Rb2AuGaCl6 in No. 225; HSEsol; cell volume per atom: 25.4 Å³ per atom